Simulation summary

We ran r²SCAN on Sn4Rh (#229) and found that its ρ_calc is 7.62 g/cm3, its E_compound − E_competing phases is 288 meV/atom, its crystal binding energy relative to isolated atoms is 3.65 eV per atom and its D(E_F) is 0.61 per eV per atom.

When Mn4Mg3O8 (#166) is calculated with r2SCAN+rVV10, the ρ_calc is 4.50 g/cm3, the E_compound − E_competing phases is 53 meV/atom and the crystal binding energy relative to isolated atoms is 5.21 eV per atom.

We ran r²SCAN on Li5Mg2Cd3P5 (I-4m2) and found that its ρ_calc is 3.45 g/cm3, its E_compound − E_competing phases is 0 meV/atom and its crystal binding energy relative to isolated atoms is 2.80 eV per atom.

We ran rev-vdW-DF2 on Au3PSe (#160) and found that its ρ_calc is 10.84 g/cm3, its E_compound − E_competing phases is 2 meV/atom and its D(E_F) is 0.13 per eV per atom.

We ran r2SCAN+U on Al2Ni3F15 (#8) and found that its ρ_calc is 3.59 g/cm3 and its E_compound − E_competing phases is 74 meV/atom.

We ran r²SCAN on InCo2ZnSe4 (#111) and found that its ρ_calc is 5.46 g/cm3, its E_compound − E_competing phases is 53 meV/atom, its crystal binding energy relative to isolated atoms is 3.43 eV per atom and its D(E_F) is 0.17 per eV per atom.

When NpBa2CsO6 (#7) (no spin) is calculated with r²SCAN, the ρ_calc is 6.49 g/cm3 and the crystal binding energy relative to isolated atoms is 5.45 eV per atom.

We ran r²SCAN on AlZn2Ba3Si3 (#189) and found that its ρ_calc is 4.43 g/cm3, its crystal binding energy relative to isolated atoms is 3.44 eV per atom and its D(E_F) is 0.40 per eV per atom.

When Cs2NaGaF6 (Fm-3m) is calculated with r²SCAN, the ρ_calc is 4.81 g/cm3, the E_compound − E_competing phases is 7 meV/atom and the crystal binding energy relative to isolated atoms is 4.12 eV per atom.

We ran r2SCAN+U+rVV10 on CsCr2Cl4F3 (I41/amd) and found that its ρ_calc is 3.54 g/cm3 and its E_compound − E_competing phases is 132 meV/atom.

We ran r2SCAN+rVV10 on Ba2HgAs2 (Ibam) and found that its ρ_calc is 6.36 g/cm3, its E_compound − E_competing phases is 52 meV/atom and its crystal binding energy relative to isolated atoms is 3.30 eV per atom.

We ran r²SCAN on OsRbO3 (#201) and found that its ρ_calc is 7.57 g/cm3 and its crystal binding energy relative to isolated atoms is 4.91 eV per atom.

When BaCO3 (#160) is calculated with GGA-PBE, the ρ_calc is 4.18 g/cm3, the E_compound − E_competing phases is 22 meV/atom and the crystal binding energy relative to isolated atoms is 6.09 eV per atom. As measured, BaCO3 (witherite, Pnma) has a density of 4.314 g/cm³ (X-ray cell).

When CaFeF5 (C2/c) is calculated with r2SCAN+U, the ρ_calc is 3.13 g/cm3 and the E_compound − E_competing phases is 17 meV/atom. In experiments on CaFeF5 (P21/c), the density is 3.22 g/cm³.

When OsTaY (#129) is calculated with GGA-PBE, the ρ_calc is 11.40 g/cm3, the crystal binding energy relative to isolated atoms is 7.14 eV per atom and the D(E_F) is 1.22 per eV per atom.

When NbHf2N2 (#139) is calculated with GGA-PBE, the ρ_calc is 11.80 g/cm3, the E_compound − E_competing phases is 49 meV/atom, the crystal binding energy relative to isolated atoms is 7.35 eV per atom and the D(E_F) is 0.47 per eV per atom.

When FeRbO2 (#122) is calculated with r²SCAN, the ρ_calc is 4.29 g/cm3, the E_compound − E_competing phases is 5 meV/atom and the crystal binding energy relative to isolated atoms is 4.56 eV per atom.

We ran GGA-PBE on MgLi7Si2 (#11) and found that its ρ_calc is 1.36 g/cm3, its E_compound − E_competing phases is 41 meV/atom, its crystal binding energy relative to isolated atoms is 2.39 eV per atom and its D(E_F) is 0.23 per eV per atom.

We ran GGA-PBE on MnH2BO3(OH) (P21) and found that its ρ_calc is 2.29 g/cm3 and its crystal binding energy relative to isolated atoms is 4.76 eV per atom.

We ran GGA-PBE on PbPd8Rh (#38) and found that its ρ_calc is 12.06 g/cm3, its crystal binding energy relative to isolated atoms is 3.90 eV per atom and its D(E_F) is 1.36 per eV per atom.

When Bi2Rh2Ba (#139) is calculated with r2SCAN+rVV10, the ρ_calc is 9.70 g/cm3, the crystal binding energy relative to isolated atoms is 4.27 eV per atom and the D(E_F) is 0.654 per eV per atom.

When gamma-FeTiH2 (#65) is calculated with r²SCAN, the ρ_calc is 5.72 g/cm3, the E_compound − E_competing phases is 161 meV/atom, the crystal binding energy relative to isolated atoms is 3.75 eV per atom and the D(E_F) is 0.39 per eV per atom. In the lab, FeTiH2 (phase not stated) shows a density of 5.47 g/cm³.

We ran r²SCAN on OsWB (#12) and found that its ρ_calc is 18.13 g/cm3, its E_compound − E_competing phases is 59 meV/atom, its crystal binding energy relative to isolated atoms is 7.62 eV per atom and its D(E_F) is 0.43 per eV per atom.

We ran GGA-PBE on MoWSi4 (#180) and found that its ρ_calc is 7.98 g/cm3, its E_compound − E_competing phases is 32 meV/atom, its crystal binding energy relative to isolated atoms is 5.88 eV per atom and its D(E_F) is 0.032 per eV per atom.

When CuMn2KAs2 (#109) is calculated with r²SCAN, the ρ_calc is 4.93 g/cm3, the E_compound − E_competing phases is 60 meV/atom and the crystal binding energy relative to isolated atoms is 3.28 eV per atom.

We ran r2SCAN+U on Cr2O7As (#1) and found that its ρ_calc is 3.83 g/cm3 and its E_compound − E_competing phases is 39 meV/atom.

When Hf2NaAsS3 (#2) is calculated with r²SCAN, the ρ_calc is 5.51 g/cm3, the E_compound − E_competing phases is 26 meV/atom and the crystal binding energy relative to isolated atoms is 5.19 eV per atom.

When Ga2PtLi (#225) is calculated with r²SCAN, the ρ_calc is 9.98 g/cm3, the crystal binding energy relative to isolated atoms is 3.89 eV per atom and the D(E_F) is 0.21 per eV per atom.

We ran r2SCAN+rVV10 on TlCuSO5H (#11) and found that its ρ_calc is 5.61 g/cm3, its E_compound − E_competing phases is -3 meV/atom and its crystal binding energy relative to isolated atoms is 4.16 eV per atom.

When Ir3La7 (#186) is calculated with GGA-PBE, the ρ_calc is 8.64 g/cm3, the E_compound − E_competing phases is -12 meV/atom, the crystal binding energy relative to isolated atoms is 5.73 eV per atom and the D(E_F) is 1.22 per eV per atom.

When Ba3Tm4O9 (R32) is calculated with r²SCAN, the ρ_calc is 7.83 g/cm3.

When FeCeSi (#109) is calculated with r²SCAN, the ρ_calc is 6.17 g/cm3, the E_compound − E_competing phases is 131 meV/atom, the crystal binding energy relative to isolated atoms is 4.80 eV per atom and the D(E_F) is 1.23 per eV per atom.